According to r²SCAN+rVV10, NbCl5 on a distorted clean cubic TaN(100) surface (non-dissociative adsorption, θ = 0.65 nm⁻²) (remark: distant slab atoms move, so it may depend on the cell's size; the thin slab distorts; the surface is metastable, as it has a lower form) has a shortest Nb(adsorbate)-Ta(surface) bond length of 2.82 Å, a shortest Cl(adsorbate)-Ta(surface) bond length of 2.42 Å, a shortest Nb(adsorbate)-N(surface) bond length of 2.26 Å and a largest change in d(Nb–Cl) from the free to the adsorbed molecule of 0.270 Å.